Crystal	System	Method	Remark	Result
CH₂* → CH* + H* on Ir(111)	-	harmonic transition-state theory on optB88-vdW//rev-vdW-DF2	the same calculation in rev-vdW-DF2 missed its lab check on barriers; the saddle is mainly another motion than the bond's breaking	log10 k_fwd (s⁻¹) at 200 °C 11.9; log10 k_fwd (s⁻¹) at 300 °C 12.0; log10 k_fwd (s⁻¹) at 400 °C 12.1; log10 of the backward rate constant in site⁻¹ s⁻¹ at 300 °C and unit coverages 5.5
reaction Ru(Me-amd)* + H* → Ru* + HMe-amd* on Ru(10-15)	HMe-amd: N,N'-dimethylacetamidine, Me-amd: N,N'-dimethylacetamidinate	harmonic transition-state theory on rev-vdW-DF2	this method missed its lab check on barriers; the saddle is only one stage's, and another may be higher; DFT didn't follow the whole path	log10 of the forward rate constant in s⁻¹ at 200 °C, per site at unit coverages -4.6; log10 of the forward rate constant in s⁻¹ at 300 °C, per site at unit coverages -1.8; log10 of the forward rate constant in s⁻¹ at 400 °C, per site at unit coverages 0.2; log10 of the backward rate constant in site⁻¹ s⁻¹ at 300 °C and unit coverages 2.7
reaction Mo(N(CH3)2)* → Mo(CH3NCH2)* + H* on Mo(321)	-	harmonic transition-state theory on RPBE//rev-vdW-DF2	-	log10 k_fwd (s⁻¹) at 200 °C 7.9; log10 k_fwd (s⁻¹) at 300 °C 8.7; log10 k_fwd (s⁻¹) at 400 °C 9.3; log10 of the backward rate constant in site⁻¹ s⁻¹ at 300 °C and unit coverages 2.2
reaction CuI* + H* → Cu* + HI* on Al-terminated θ-CuAl2(001)	-	harmonic transition-state theory on r2SCAN+rVV10//rev-vdW-DF2	the same calculation in rev-vdW-DF2 missed its lab check on barriers; a lower path, on which other bonds change too, may exist; only an estimate, as no saddle converged	log10 of the forward rate constant in s⁻¹ at 200 °C, per site at unit coverages -8.0; log10 of the forward rate constant in s⁻¹ at 300 °C, per site at unit coverages -4.4; log10 of the forward rate constant in s⁻¹ at 400 °C, per site at unit coverages -1.8
reaction Ti(Cp)* + H* → Ti* + CpH* on Si-terminated C49-TiSi2(021) (axes a < c < b)	-	harmonic transition-state theory on r2SCAN+rVV10//rev-vdW-DF2	the same calculation in rev-vdW-DF2 missed its lab check on barriers; only an estimate, as no saddle converged	log10 of the forward rate constant in s⁻¹ at 200 °C, per site at unit coverages -18.7; log10 of the forward rate constant in s⁻¹ at 300 °C, per site at unit coverages -13.0; log10 of the forward rate constant in s⁻¹ at 400 °C, per site at unit coverages -9.0; log10 of the backward rate constant in site⁻¹ s⁻¹ at 300 °C and unit coverages 6.1
cleavage of chlorine from surface-bound SiH₂Cl, with SiH₂ and Cl both staying adsorbed, on Mo₅Si₃(110) terminated by silicon	-	harmonic transition-state theory on optB88-vdW//rev-vdW-DF2	the same calculation in rev-vdW-DF2 missed its lab check on barriers	log10 k_fwd (s⁻¹) at 200 °C 3.5; log10 k_fwd (s⁻¹) at 300 °C 5.2; log10 k_fwd (s⁻¹) at 400 °C 6.4; log10 of the backward rate constant in site⁻¹ s⁻¹ at 300 °C and unit coverages 3.6
surface reaction SiI₃CH₃(a) → SiI₂CH₃(a) + I(a) on the Si termination of TiSi(210) (unit cell axes b < c < a)	-	harmonic transition-state theory on rev-vdW-DF2	this method missed its lab check on barriers; an adsorbate has partly split; the saddle is mainly another motion than the bond's breaking	log10 k_fwd (s⁻¹) at 200 °C 11.9; log10 k_fwd (s⁻¹) at 300 °C 12.0; log10 k_fwd (s⁻¹) at 400 °C 12.0
the reaction Mo(NH2)Cl5* → Mo(NH)Cl5* + H* on Mo/N-terminated β-Mo2N(001)	-	harmonic transition-state theory on optB88-vdW//rev-vdW-DF2	the same calculation in rev-vdW-DF2 missed its lab check on barriers	log10 k_fwd (s⁻¹) at 200 °C 1.6; log10 k_fwd (s⁻¹) at 300 °C 3.8; log10 k_fwd (s⁻¹) at 400 °C 5.3; log10 of the backward rate constant in site⁻¹ s⁻¹ at 300 °C and unit coverages 3.5
conversion of one adsorbed N₂H₄ to 2 adsorbed NH₂ species on the rhodium (111) surface precovered by CH₂CHCH₂ at an areal density of 3.0 per nm²	surface cell area 1.01 nm²	harmonic transition-state theory on RPBE//rev-vdW-DF2	-	log10 k_fwd (s⁻¹) at 200 °C 7.4; log10 k_fwd (s⁻¹) at 300 °C 8.3; log10 k_fwd (s⁻¹) at 400 °C 8.9; log10 of the backward rate constant in site⁻¹ s⁻¹ at 300 °C and unit coverages -0.8
the reaction CH3C(O)CHCCH2* → CH3CO* + CH2CCH* on Si-terminated IrSi(011) (axes b < a < c)	-	harmonic transition-state theory on RPBE//rev-vdW-DF2	-	log10 k_fwd (s⁻¹) at 200 °C 1.3; log10 k_fwd (s⁻¹) at 300 °C 3.2; log10 k_fwd (s⁻¹) at 400 °C 4.5; log10 of the backward rate constant in site⁻¹ s⁻¹ at 300 °C and unit coverages 6.8; log10 of the fraction of gas-phase collisions with the surface that lead to reaction at 300 °C -4.0
formation of Pt(CH₃)(CO)₂* and CH₄* from Pt(CH₃)₂(CO)₂* and H* on the Si-terminated (011) facet of PtSi (unit cell with b < a < c)	-	harmonic transition-state theory on optB88-vdW//rev-vdW-DF2	the same calculation in rev-vdW-DF2 missed its lab check on barriers	log10 of the forward rate constant in s⁻¹ at 200 °C, per site at unit coverages 0.7; log10 of the forward rate constant in s⁻¹ at 300 °C, per site at unit coverages 2.9; log10 of the forward rate constant in s⁻¹ at 400 °C, per site at unit coverages 4.5; log10 of the backward rate constant in site⁻¹ s⁻¹ at 300 °C and unit coverages -2.5
the reaction CHCHCHCHCHC* → CHCHCHCHC* + CH* on Al-terminated γ-TiAl(110)	-	harmonic transition-state theory on RPBE//rev-vdW-DF2	-	log10 k_fwd (s⁻¹) at 200 °C 5.7; log10 k_fwd (s⁻¹) at 300 °C 6.9; log10 k_fwd (s⁻¹) at 400 °C 7.9; log10 of the backward rate constant in site⁻¹ s⁻¹ at 300 °C and unit coverages -0.8
CNH* → NH* + C* on the Si-terminated (011) surface of MnP-type RhSi (b < a < c)	-	harmonic transition-state theory on RPBE//rev-vdW-DF2	the barrier may be too low, as DFT didn't follow the whole path	log10 k_fwd (s⁻¹) at 200 °C -11.7; log10 k_fwd (s⁻¹) at 300 °C -7.3; log10 k_fwd (s⁻¹) at 400 °C -4.2; log10 of the backward rate constant in site⁻¹ s⁻¹ at 300 °C and unit coverages 3.9
elementary step SiHOC(CH₃)(CHC(CH₃)(O))* → acac* + SiH* over the Co/Si-terminated CoSi(100) slab	acac: acetylacetonate	harmonic transition-state theory on rev-vdW-DF2	this method missed its lab check on barriers; the barrier may be too low, as DFT didn't follow the whole path	log10 k_fwd (s⁻¹) at 200 °C 1.8; log10 k_fwd (s⁻¹) at 300 °C 3.9; log10 k_fwd (s⁻¹) at 400 °C 5.4; log10 of the backward rate constant in site⁻¹ s⁻¹ at 300 °C and unit coverages 6.4
the reaction Al(CH3)Cl* → Al(CH3)* + Cl* on Co(0001)	-	harmonic transition-state theory on RPBE//rev-vdW-DF2	-	log10 k_fwd (s⁻¹) at 200 °C 11.6; log10 k_fwd (s⁻¹) at 300 °C 11.7; log10 k_fwd (s⁻¹) at 400 °C 11.8; log10 of the backward rate constant in site⁻¹ s⁻¹ at 300 °C and unit coverages 10.3
CH₃CH₂CH₂C(ads) → CH₃CH₂CHC(ads) + H(ads) on IrAl(110) with mixed Al/Ir termination	-	harmonic transition-state theory on rev-vdW-DF2	this method missed its lab check on barriers	log10 k_fwd (s⁻¹) at 200 °C 6.4; log10 k_fwd (s⁻¹) at 300 °C 7.5; log10 k_fwd (s⁻¹) at 400 °C 8.2; log10 of the backward rate constant in site⁻¹ s⁻¹ at 300 °C and unit coverages 4.8
CH₃NH₂(ads) → CH₂NH₂(ads) + H(ads) on CoSi₂(110) with mixed Co/Si termination	-	harmonic transition-state theory on rev-vdW-DF2	this method missed its lab check on barriers	log10 k_fwd (s⁻¹) at 200 °C 1.1; log10 k_fwd (s⁻¹) at 300 °C 3.0; log10 k_fwd (s⁻¹) at 400 °C 4.3; log10 of the backward rate constant in site⁻¹ s⁻¹ at 300 °C and unit coverages 3.9; log10 of the fraction of gas-phase collisions with the surface that lead to reaction at 300 °C -3.9
AlClI(ads) → AlCl(ads) + I(ads) on RhAl(110) with mixed Al/Rh termination	-	harmonic transition-state theory on RPBE//rev-vdW-DF2	a pose with a barely broken bond is lower; DFT didn't follow the whole path	log10 k_fwd (s⁻¹) at 200 °C 11.9; log10 k_fwd (s⁻¹) at 300 °C 12.0; log10 k_fwd (s⁻¹) at 400 °C 12.0
SiHF(ads) → SiH(ads) + F(ads) on NiSi(111) with mixed Ni/Si termination	-	harmonic transition-state theory on r2SCAN+rVV10//rev-vdW-DF2	the same calculation in rev-vdW-DF2 missed its lab check on barriers; the surface itself rearranges	log10 k_fwd (s⁻¹) at 200 °C 9.6; log10 k_fwd (s⁻¹) at 300 °C 10.1; log10 k_fwd (s⁻¹) at 400 °C 10.4; log10 of the backward rate constant in site⁻¹ s⁻¹ at 300 °C and unit coverages 0.4
reaction H2* + Cl* → HCl* + H* on Al/Ni-terminated NiAl(110) precovered with 8.5 Cl per nm²	surface cell area 0.94 nm²	harmonic transition-state theory on rev-vdW-DF2	this method missed its lab check on clean surfaces' barriers; the barrier may be too high, as the path starts above the reactants' lowest state; the layer rearranges into a higher form than its reference, and a lower one may exist	log10 of the forward rate constant in s⁻¹ at 200 °C, per site at unit coverages -2.7; log10 of the forward rate constant in s⁻¹ at 300 °C, per site at unit coverages -0.6; log10 of the forward rate constant in s⁻¹ at 400 °C, per site at unit coverages 0.8; log10 of the backward rate constant in site⁻¹ s⁻¹ at 300 °C and unit coverages 3.8
the reaction SiBrI2* → SiBrI* + I* on Si-terminated tetragonal MoSi2(112)	-	harmonic transition-state theory on RPBE//rev-vdW-DF2	the surface itself rearranges	log10 k_fwd (s⁻¹) at 200 °C 9.1; log10 k_fwd (s⁻¹) at 300 °C 9.7; log10 k_fwd (s⁻¹) at 400 °C 10.1; log10 of the backward rate constant in site⁻¹ s⁻¹ at 300 °C and unit coverages 6.6
the reaction SiF3CH3* → SiF2CH3* + F* on W(110)	-	harmonic transition-state theory on RPBE//rev-vdW-DF2	DFT didn't follow the whole path; the reactant is unbound in this method, so this means little	log10 k_fwd (s⁻¹) at 200 °C 5.0; log10 k_fwd (s⁻¹) at 300 °C 6.1; log10 k_fwd (s⁻¹) at 400 °C 6.9
reaction Si3H8* + I* → SiH3SiH2SiH2* + HI* on Si-terminated ZrSi2(021) (axes c < a < b)	-	harmonic transition-state theory on r2SCAN+rVV10//rev-vdW-DF2	the same calculation in rev-vdW-DF2 missed its lab check on barriers; a pose with a barely broken bond is lower; the barrier may be too low, as DFT didn't follow the whole path	log10 of the forward rate constant in s⁻¹ at 200 °C, per site at unit coverages -3.4; log10 of the forward rate constant in s⁻¹ at 300 °C, per site at unit coverages -0.6; log10 of the forward rate constant in s⁻¹ at 400 °C, per site at unit coverages 1.3
the reaction Al(CH3)BrCl* → AlBrCl* + CH3* on Al/Sc-terminated Al3Sc(111)	-	harmonic transition-state theory on r2SCAN+rVV10//rev-vdW-DF2	the same calculation in rev-vdW-DF2 missed its lab check on barriers	log10 k_fwd (s⁻¹) at 200 °C 3.4; log10 k_fwd (s⁻¹) at 300 °C 5.0; log10 k_fwd (s⁻¹) at 400 °C 6.0; log10 of the backward rate constant in site⁻¹ s⁻¹ at 300 °C and unit coverages 7.8; log10 of the fraction of gas-phase collisions with the surface that lead to reaction at 300 °C 0.0
cleavage of hydrogen from surface-bound (CH₃)₃CNH, with (CH₃)₃CN and H both staying adsorbed, on Al₃Ta(110) terminated by aluminum	-	harmonic transition-state theory on optB88-vdW//rev-vdW-DF2	the same calculation in rev-vdW-DF2 missed its lab check on barriers	log10 k_fwd (s⁻¹) at 200 °C 2.1; log10 k_fwd (s⁻¹) at 300 °C 4.0; log10 k_fwd (s⁻¹) at 400 °C 5.4; log10 of the backward rate constant in site⁻¹ s⁻¹ at 300 °C and unit coverages 5.1
cyclo[CH(CH₂CH₃)CH₂CH₂CH₂CH₂]* → cyclo[C(CH₂CH₃)CH₂CH₂CH₂CH₂]* + H* on the Al-terminated (100) surface of RuAl	-	harmonic transition-state theory on rev-vdW-DF2	this method missed its lab check on barriers	log10 k_fwd (s⁻¹) at 200 °C -3.4; log10 k_fwd (s⁻¹) at 300 °C -0.7; log10 k_fwd (s⁻¹) at 400 °C 1.2; log10 of the backward rate constant in site⁻¹ s⁻¹ at 300 °C and unit coverages 1.2; log10 of the fraction of gas-phase collisions with the surface that lead to reaction at 300 °C -12.6
bond scission of adsorbed CHCC that gives CH* and C2* on the Al-terminated (110) surface of Al₃Ti	-	harmonic transition-state theory on r2SCAN+rVV10//rev-vdW-DF2	the same calculation in rev-vdW-DF2 missed its lab check on barriers	log10 k_fwd (s⁻¹) at 200 °C -5.2; log10 k_fwd (s⁻¹) at 300 °C -2.0; log10 k_fwd (s⁻¹) at 400 °C 0.3; log10 of the backward rate constant in site⁻¹ s⁻¹ at 300 °C and unit coverages 4.0
CH₃NC(CH₃)NC* → CH₃CNCH₃* + CN* on Cu(111)	-	harmonic transition-state theory on rev-vdW-DF2	this method missed its lab check on barriers	log10 k_fwd (s⁻¹) at 200 °C -0.8; log10 k_fwd (s⁻¹) at 300 °C 1.7; log10 k_fwd (s⁻¹) at 400 °C 3.4; log10 of the backward rate constant in site⁻¹ s⁻¹ at 300 °C and unit coverages 1.7